DFT results

compound	space group	theory	result
C19H15OP	No. 2	r2SCAN+rVV10	mean net atomic charge of C from Bader analysis -0.08 e; mean net atomic charge of H from Bader analysis 0.06 e; mean net atomic charge of P from Bader analysis 1.72 e; mean net atomic charge of O from Bader analysis -1.18 e
Ca4AsAt5	No. 12	r2SCAN+rVV10	mean net atomic charge of Ca from Bader analysis 1.47 e; mean net atomic charge of As from Bader analysis -2.05 e; mean net atomic charge of At from Bader analysis -0.76 e
Ti7Zn3	No. 12	r²SCAN	mean net atomic charge of Ti from Bader analysis 0.55 e; mean net atomic charge of Zn from Bader analysis -1.29 e
Ta4AlC2	No. 63	r²SCAN	mean net atomic charge of Ta from Bader analysis 1.01 e; mean net atomic charge of Al from Bader analysis 0.01 e; mean net atomic charge of C from Bader analysis -2.02 e
Pd8AuSn6	R-3	r²SCAN	mean net atomic charge of Pd from Bader analysis -0.47 e; mean net atomic charge of Au from Bader analysis -0.34 e; mean net atomic charge of Sn from Bader analysis 0.68 e
Sr4Zn3Si5	No. 187	r²SCAN	mean net atomic charge of Sr from Bader analysis 1.38 e; mean net atomic charge of Zn from Bader analysis -0.25 e; mean net atomic charge of Si from Bader analysis -0.95 e
Sc2CoSn6	No. 65	r²SCAN	mean net atomic charge of Sc from Bader analysis 1.44 e; mean net atomic charge of Co from Bader analysis -0.51 e; mean net atomic charge of Sn from Bader analysis -0.39 e
Pd2Ag2Zn	No. 139	r²SCAN	mean net atomic charge of Pd from Bader analysis -0.31 e; mean net atomic charge of Ag from Bader analysis 0.06 e; mean net atomic charge of Zn from Bader analysis 0.51 e
Ni3Bi4	No. 12	r²SCAN	mean net atomic charge of Ni from Bader analysis -0.23 e; mean net atomic charge of Bi from Bader analysis 0.17 e
Mn6O5F7	No. 1	r2SCAN+U	mean net atomic charge of Mn from Bader analysis 1.87 e; mean net atomic charge of O from Bader analysis -1.14 e; mean net atomic charge of F from Bader analysis -0.79 e
Cs2SiO2(OH)2	P-1	r²SCAN	mean net atomic charge of Cs from Bader analysis 0.88 e; mean net atomic charge of H from Bader analysis 0.61 e; mean net atomic charge of Si from Bader analysis 3.28 e; mean net atomic charge of O from Bader analysis -1.56 e
Ca2PbOsO6	No. 146	r²SCAN	mean net atomic charge of Ca from Bader analysis 1.60 e; mean net atomic charge of Pb from Bader analysis 1.38 e; mean net atomic charge of Os from Bader analysis 2.49 e; mean net atomic charge of O from Bader analysis -1.18 e